Compound & Symmetry & System & Method & Energy relative to the P63mc (form 1) phase [meV/atom] \\
\hline
6H-SiC & P63mc & started as P63mc (form 2) & LDA & -0.30 \\
zinc-blende ZnS & F-43m, cubic & - & PBE & -1.45 \\